- RaSr2S3 (P-3m1, No. 164): PET-MAD-S 1.6 (machine-learned potential) formation energy per atom -2.41 eV atom⁻¹
- Ag5Cu4 (P31m, No. 157): HSE formation energy per atom 0.08 eV atom⁻¹
- Ca2LaFe3O9 (P-3m1, No. 164): GGA-PBEsol formation energy per atom -2.25 eV atom⁻¹
- Sb3As5Te6 (Pm): MACE-MPA-0 (machine-learned potential) formation energy per atom -0.03 eV atom⁻¹
- As2OS2 (P1, No. 1): rVV10 formation energy per atom -0.56 eV atom⁻¹
- ZrNbSb (Pnma): GGA-PBEsol formation energy per atom -0.58 eV atom⁻¹
- Sr2Ir2CuSi3 (Amm2, No. 38): GGA-PBEsol formation energy per atom -0.68 eV atom⁻¹
- CaLa2RhS6 (R-3, No. 148): r²SCAN formation energy per atom -1.74 eV atom⁻¹
- Ti6C2N (P4_2/mnm, No. 136): DFT-LDA (remark: doubtful: it includes the strain energy of another functional's geometry) formation energy per atom -1.00 eV atom⁻¹
- MgZr2Pt (P4mm, No. 99): GGA-PBEsol formation energy per atom -0.51 eV atom⁻¹
- MgHg2SSe2 (Cmc2_1, No. 36): r2SCAN+SOC (remark: doubtful: it includes the strain energy of another functional's geometry) formation energy per atom -0.69 eV atom⁻¹
- MnFePd2Ni4 (Pm, No. 6): MACE-MPA-0 (machine-learned potential) formation energy per atom -0.10 eV atom⁻¹
- Pt4Si (P4/nmm, No. 129): SevenNet-0 (machine-learned potential) formation energy per atom -0.44 eV atom⁻¹
- Na3Li2SbO5 (Cm, No. 8): N12 formation energy per atom -1.61 eV atom⁻¹
- PdNb2Se2S4 (C2/m): HSE06+D3(BJ) (remark: doubtful: it includes the strain energy of another functional's geometry) formation energy per atom -0.96 eV atom⁻¹
- Ca2Ag (P-62m, No. 189): r²SCAN formation energy per atom -0.22 eV atom⁻¹